Computed values

When a vacancy on the O sublattice of β-Ga2O3 (threefold (two octahedral Ga neighbors) O site, neutral, 1e20 defects/cm³, averaged over directions) is calculated with r2SCAN + T-matrix and Boltzmann transport (remark: this method missed its lab check; a lower structure may have been missed; this charge state may not be the stable one), the κph at 300 K for a 20 nm phonon-boundary scattering length is 5.53 W/m-K, the κph at 300 K for a 100 nm phonon-boundary scattering length is 8.57 W/m-K and the κph at 300 K for a 1000 nm phonon-boundary scattering length is 12.3 W/m-K.

We ran r2SCAN on an O atom (bonded to 3 In and 1 Zn; 3.74 Å from the defect) at an O vacancy (charge +2; the missing O was bonded to 3 In and 1 Zn; nearest metals In at 2.5 Å, In at 2.5 Å, In at 2.6 Å, Zn at 2.7 Å and In at 3.3 Å) in amorphous In-Ga-Zn-O (In:Ga:Zn = 10:1:1) (remark: such values missed their lab check; a learned potential made the glass) and found that its ¹⁷O quadrupolar coupling constant C_Q is -1.11 MHz and its EFG tensor asymmetry is 0.68.

When gaseous CrOF2 (name: difluorooxochromium) is calculated with ωB97M-V//ωB97X-D3(BJ), the ΔE for cation relaxation from the neutral equilibrium structure is -0.45 eV and the ΔE_relax (anion, neutral geometry → anion geometry) is -0.50 eV.

When an O atom (bonded to 2 In and 2 Zn; to 2 In and 1 Zn without the defect; 3.15 Å from the defect) at an O vacancy holding one H (charge -1; as H on metal; the missing O was bonded to 2 In and 2 Zn; nearest metals In at 1.7 Å, Zn at 1.9 Å, Zn at 2.0 Å, Zn at 2.6 Å and Zn at 3.3 Å) in amorphous In-Ga-Zn-O (In:Ga:Zn = 1:1:2) is calculated with LAK on r2SCAN geometries (remark: such values missed their lab check; a learned potential made the glass; it may ionize in a larger cell; metals trap two of the electrons, and in HSE06 such forms are almost never as stable as charge +1; includes a lasting rearrangement of the glass), the ¹⁷O quadrupolar coupling constant C_Q is -3.06 MHz.

We ran r2SCAN on an In atom (bonded to 4 O; to 5 O without the defect; 2.13 Å from the defect) at an O vacancy (charge +2; the missing O was bonded to 2 In and 1 Ga; nearest metals In at 2.1 Å, In at 2.2 Å, Ga at 2.2 Å, In at 3.2 Å and In at 3.9 Å) in amorphous In-Ga-Zn oxide (In:Ga:Zn = 4:1:1) (remark: such values missed their lab check, which had only other elements; a learned potential made the glass) and found that its ¹¹⁵In quadrupolar coupling constant C_Q is 297 MHz and its EFG tensor asymmetry is 0.60.

When gaseous Ge(CH2SiMe3)Cl3 (name: trichloro(trimethylsilylmethyl)germane) is calculated with ωB97X-D3(BJ), the Hirshfeld charge of the germanium atom is 0.43 e, the Hirshfeld charge on the trimethylsilylmethyl ligand is -0.01 e and the Hirshfeld charge per Cl atom is -0.14 e.

We ran r2SCAN on a Zn atom (bonded to 4 O; 3.81 Å from the defect) at interstitial H (charge +1; as a hydroxyl; nearest metals Zn at 2.3 Å, Zn at 2.4 Å, In at 2.6 Å, Zn at 2.7 Å and Ga at 2.9 Å) in InGaZnO4 in a low-density amorphous state at 4.75 g/cm³ (remark: not checked against measurements; a learned potential made the glass; without the cell's charged background, about 0.2 eV higher per unit of positive charge; with the core hole its sign may differ) and found that its initial-state Zn 1s binding energy relative to the average for zinc in the defect-free film is 0.34 eV and its Zn 1s binding energy shift in the initial-state approximation, relative to the same atom without the defect is 0.07 eV.

When the reaction MoCp(CO)2(NO)(g) + 3 NH3(g) → Mo(s) + 4 HCN(g) + 3 CO(g) + 5 H2(g) is calculated with rev-vdW-DF2 (remark: this method missed its lab check, putting depositions too far uphill), the reaction energy (electronic) is 9.32 eV, the thermodynamic driving force as ΔG of reaction at 200 °C, each gas at 1 bar is 2.56 eV, the thermodynamic driving force as ΔG of reaction at 300 °C, each gas at 1 bar is 1.43 eV and the thermodynamic driving force as ΔG of reaction at 400 °C, each gas at 1 bar is 0.30 eV.

We ran ωB97X-D3(BJ) on the product complex of the gas-phase ligand exchange Ir(acac)(CO)2 + AlH3 → IrH(CO)2 + AlH2(acac) (singlet; acac: acetylacetonate) and found that its S − ΣS(free reactants) at 298 K, 1 bar is -133.4 J/(mol K), its Ir–Al distance for the extra bond between the two reactants is 2.47 Å, its MBO(Ir–Al) for the additional bond between reactants 1 and 2 is 0.73 and its Hirshfeld charge of the first reactant fragment is 0.11 e.

We ran harmonic transition-state theory on optB88-vdW//rev-vdW-DF2 on the reaction of adsorbed Si2H6 with adsorbed Cl to form adsorbed SiH3SiH2 and adsorbed HCl on the Si-terminated (112) surface of WSi2 in the tetragonal structure (remark: the same calculation in rev-vdW-DF2 missed its lab check on barriers; a lower path, on which other bonds change too, may exist) and found that its lg(kf/s⁻¹) at 200 °C, site-normalised, unit coverages is -3.1, its lg(kf/s⁻¹) at 300 °C, site-normalised, unit coverages is -0.5, its lg(kf/s⁻¹) at 400 °C, site-normalised, unit coverages is 1.4 and its log10 of the backward rate constant in site⁻¹ s⁻¹ at 300 °C and unit coverages is 4.7.

When the O atom (of those within 4 Å) whose 1s level changes most at an O vacancy holding one H (charge -1; with two electrons trapped on metals) in amorphous In-Ga oxide (In:Ga = 3:1) is calculated with LAK ΔSCF on r2SCAN geometries (remark: not checked against measurements; a learned potential made the glass; without the cell's charged background, about 0.2 eV higher per unit of positive charge; most sites may ionize in a larger cell; some sites include a lasting rearrangement of the glass; most sites are probably less stable than at charge +1), the ΔEB(O 1s) relative to the O average in the defect-free film (mean of 9 sites) is -0.29 eV, the O 1s core-level binding energy shift relative to the O average in the defect-free film (minimum over 9 sites) is -0.90 eV, the ΔBE(O 1s) relative to the O mean in the defect-free film (max of 9 sites) is 0.51 eV, the average O 1s binding energy of the 4 sites bonded to 2 In and 1 Ga minus the average for O in the defect-free film is -0.09 eV and the site-averaged O 1s CLS in 3-fold indium coordination (4 sites, site BE minus mean O BE in the defect-free film) is -0.57 eV.

When Te on Si's site next to a vacancy of Si in diamond cubic Si (Fd-3m) (net spin 1 μB at charge -1 and 0 μB at charge -2) is calculated with HSE06 (remark: it has rearranged away from the named sites; one vibration describes it poorly; such values missed their lab check), the Huang-Rhys parameter for charge state -1, from the relaxed geometry of charge state -2 is 39, the 1D effective phonon energy ħΩ, charge -1, -1/-2 CCD is 8 meV, the Huang-Rhys parameter for charge state -2, from the relaxed geometry of charge state -1 is 45, the 1D effective phonon energy ħΩ, charge -2, -1/-2 CCD is 6 meV and the emission FWHM at 0 K for hole capture in charge state -2 is 0.03 eV.

We ran LC-ωPBE-D3(BJ)/SMD//B3LYP-D4 with no outer waters and a literature proton hydration energy on the aqueous half-reaction [FeCl2(H2O)4]⁺ + e⁻ ⇌ [FeCl2(H2O)4] (remark: the same calculation in ωB97M-V/SMD missed its lab check; the method's mean absolute error on like measurements is 0.44 V) and found that its standard redox potential (vs. SHE) is 1.15 V.

When an O atom (bonded to 2 Ga and 1 Zn; 3.89 Å from the defect) at interstitial H (charge -1; as H on metal; nearest metals Ga at 1.6 Å, Zn at 2.4 Å, Ga at 3.0 Å, Ga at 3.2 Å and Zn at 3.3 Å) in amorphous Ga-Zn oxide (Ga:Zn = 1:1) is calculated with r2SCAN (remark: not checked against measurements; a learned potential made the glass; usually not the lowest form at this charge; without the cell's charged background, about 0.2 eV higher per unit of positive charge; with the core hole its sign may differ), the initial-state O 1s binding energy relative to the average for oxygen in the defect-free film is 0.38 eV and the O 1s binding energy shift in the initial-state approximation, relative to the same atom without the defect is -0.04 eV.

We ran CCSD(T)//PBE0-D3(BJ) on the gas-phase reaction Rh(iPr-amd)(C2H4)2 + H2 → RhH(C2H4)2 + HiPr-amd (iPr-amd: N,N'-diisopropylacetamidinato) (remark: not checked against measurements; the saddle lies below the separated products; oxidative addition wasn't searched) and found that its one-step barrier height in enthalpy at 298 K with respect to the free reactants is 76.4 kJ mol⁻¹.

We ran PBEsol on NiSi (MnP-type), (111) twin boundary, Sb on Si site (one solute atom per 1.14 nm²) (remark: not checked against measurements; the cut leaves faces that lie above the crystal's plain ones) and found that its Rice-Wang embrittlement energy per solute atom, signed negative for embrittlers and positive for cohesion enhancers, solute at its lowest-energy site on either fracture surface is -1.77 eV.